| crystal | symmetry | functional | field gradient Vzz (Al) [×10²¹ V/m²] | field gradient's asymmetry (Al) | quadrupole coupling size (Al) [MHz] | highest NQR line (Al) [MHz] | field gradient Vzz (N) [×10²¹ V/m²] | field gradient's asymmetry (N) |
|---|---|---|---|---|---|---|---|---|
| tetragonal Ca6Al2N | I4/mmm, #139 | r²SCAN | -0.47 | 0.00 | 1.68 | 0.505 | 0.14 | 0.00 |